Calculated properties

1. PbP (Fm-3m, #225), external pressure of 4 GPa: PET-OMat-S (machine-learned potential) bulk modulus B 78 GPa
2. Ga3Al2As4Sb (R3m), +2.4% biaxial strain in the (0001) plane, other dimensions held: GFN1-xTB (tight binding) strain energy 11.34 meV/atom, mean biaxial stress (tension positive) 2.980 GPa
3. Sr2Fe2Ni5F18 (P-1, #2): PBE+U net magnetic moment μ 0.22 μB/atom
4. BaGa5 (P6/mmm, #191): MACE-MPA-0 (machine-learned potential) atomic volume 23.5 A^3/atom
5. Hf3Nb5N8 (Fmm2, #42), (001) biaxial strain, ε∥ = +3%, ε⊥ = 0: MACE-MPA-0 (machine-learned potential) strain energy 42.58 meV/atom, mean biaxial stress (tension positive) 18.89 GPa
6. Mn2FeCo (Immm, #71), biaxially strained by +2.4% in the (001) plane: PET-OMat-S (machine-learned potential) strain energy 10.16 meV/atom, mean biaxial stress (tension positive) 5.449 GPa
7. Sr2ZrFeO6 (Fm-3m, #225), ε_[110] = +1.6%, uniaxial: GGA-PBEsol net magnetic moment μ 0.20 μB/atom
8. MnP-type PtSi, biaxially strained by -1.5% in the (001) plane: GGA-PBEsol near-Fermi-level density of states (DOS, window half-width ≈ 0.2 eV) 0.242 states/eV per atom, strain energy 6.361 meV/atom, mean biaxial stress (tension positive) -4.481 GPa
9. CdZnS2 (P3m1): GGA-PBE computed smallest valence-to-conduction band gap at the same k-point 1.197 eV
10. P4Te3 (R-3m, #166): PBE+D3(BJ) heat of formation 0.18 eV/atom
11. MgZn2O3 (Cmc21, #36): PET-MAD-S 1.6 (machine-learned potential) atomic volume 11.8 A^3/atom
12. Sr3HfSn2O9 (P4/mmm, #123): DFT-LDA (remark: doubtful: it includes the strain energy of another functional's geometry) heat of formation -3.01 eV/atom
13. Au5Sb (R32): GGA-PBE atomic volume 19.2 A^3/atom
14. rock-salt InN (Fm-3m, #225): PW91 (remark: doubtful) near-Fermi-level density of states (DOS, window half-width ≈ 0.2 eV) 0.016 states/eV per atom
15. alpha-BeCl2 (Ibam, #72), biaxially strained by +3.6% in the (001) plane: PBEsol+D3 directionally averaged hole effective mass (harmonic mean) 3.472 m0
16. ordered Sc0.5In0.5N (P4/mmm, #123), ε_[001] = +3%, uniaxial: SevenNet-0 (machine-learned potential) softest optical mode frequency at q = 0 (negative if unstable) 153.4 cm-1
17. CuAu-ordered In0.5Al0.5As: GGA-PBEsol atomic volume 25.4 A^3/atom
18. TiSSe, atomically thin sheet, biaxially strained in plane by -1.2%: PET-OMAD-S (machine-learned potential) strain energy 2.307 meV/atom, avg. in-plane σ2D (tension > 0) -0.950 N/m
19. WSiO4 (F-43m, #216), external pressure of 1.5 GPa: GGA-PBE near-Fermi-level density of states (DOS, window half-width ≈ 0.2 eV) 0.863 states/eV per atom
20. AlNbO4 (Imm2), +3% biaxial strain in the (001) plane: GGA-PBE (remark: doubtful) me* 2.75 m0
21. NaRhGe3 (I4mm, #107): PET-OMat-S (machine-learned potential) heat of formation -0.23 eV/atom
22. TaAs (P63/mmc, #194): GGA-PBE heat of formation -0.46 eV/atom
23. RhCo3Ni4Al8 (P4/mmm), +0.75% shear strain between [110] and [001]: DFT-LDA near-Fermi-level density of states (DOS, window half-width ≈ 0.4 eV) 0.503 states/eV per atom, strain energy 0.285 meV/atom, τ_shear 1.063 GPa
24. Ta2Se5 (C2/m, #12): GGA-PBE heat of formation -0.43 eV/atom